Computed values

| compound | space group | system | functional | result |
|---|---|---|---|---|
| InAl₇N₈ | Cm | Si at the Al position (SiAl), ordered-alloy cell, site 4b, N coordination number 4, mean interatomic distance to these N atoms 1.89 Å | DD-RSH-CAM | distance from the Si atom to its nearest neighbour, N (charge +1) 1.75 Å; displacement of the Si atom from the lattice site (charge +1) 0.01 Å |
| ScAl₇N₈ | Cm | Si at the N position (SiN), ordered compound, not a random alloy, Wyckoff site 2a, 4 × Al at d_avg = 1.94 Å | r2SCAN | distance from the Si atom to its nearest neighbour, N (charge +5) 1.77 Å; displacement of the Si atom from the lattice site (charge +5) 1.53 Å; distance from the Si atom to its nearest neighbour, Al (charge +1) 2.33 Å; displacement of the Si atom from the lattice site (charge +1) 0.18 Å; distance from the Si atom to its nearest neighbour, Al (charge 0) 2.26 Å; displacement of the Si atom from the lattice site (charge 0) 0.12 Å |